- I3 P1 S1 (space group P21/m): r2SCAN+rVV10 enthalpy of formation -0.06 eV/atom